At the r2SCAN level, orthorhombic TiPtSi2 [Pmn21, orthorhombic] shows a density of states within about 0.2 eV of the Fermi level of 0.311 states/eV per atom.